First-principles data

Task: estimate the PBEsol on HSE06 geometries result for the (Sc<sub>Al</sub>–Ti<sub>Al</sub>) defect complex in wurtzite AlN (charge 0, spin 1/2, about Cs symmetry, nucleus: Ti with 4 N at 1.96 to 2.04 Å, part of the defect and with the most spin) (remark: transition-metal guests' couplings missed their lab check; much of the isotropic part may be the PAW potential's error; the orbital term is left out, and may be large).
Answer: isotropic ⁴⁷Ti hyperfine coupling a 24.7 MHz

Q: What does HSE06 on r2SCAN geometries give for an O atom (bonded to 1 In, 1 Ga and 1 Zn; 3.77 Å from the defect) at an O vacancy (charge 0; the missing O was bonded to 2 In and 2 Zn; nearest metals In at 1.8 Å, In at 1.9 Å, Zn at 2.0 Å, Zn at 2.6 Å and Ga at 3.7 Å) in a-InGaZnO (In:Ga:Zn = 5:1:6) (remark: such values missed their lab check; a learned potential made the glass)?
A: The quadrupole coupling C_Q of ¹⁷O is 3.97 MHz.

Q: What does PBEsol give for Zn at the W(001)/TiN(001) coincidence interface (area per solute 0.80 nm², supercell with 8:9 surface cells, rotation angle 45°, in-plane strains in TiN of -0.2% and -0.2%) (remark: the same calculation in r2SCAN missed its lab check; an idealized interface, with no sites tried inside the TiN)?
A: The Rice-Wang change in the work of separation per solute atom (negative if embrittling) (solute on the TiN fracture surface) is 2.09 eV.

Task: estimate the PBEsol result for Zn transport along the (10-11)/[1-210] symmetric tilt grain boundary in hexagonal close-packed Ru (remark: the same calculation in r2SCAN missed its lab check).
Answer: segregation energy from its most stable site in bulk Ru (negative if bound) -0.57 eV